Computed values

Calculations on C₂SiTa [P3m1, no. 156] with AM05 yield a density of states within about 0.2 eV of the Fermi energy of 0.486 states/eV per atom and an average Fermi velocity of 3.314 10⁵ m/s. With PET-MAD-S 1.6 (machine-learned potential), we obtain for C54 Si₂Ti (-2.4% biaxial strain parallel to (010)) an E_strained − E_unstrained of 22.09 meV per atom and an avg. in-plane stress (+ = tension) of -11.43 GPa.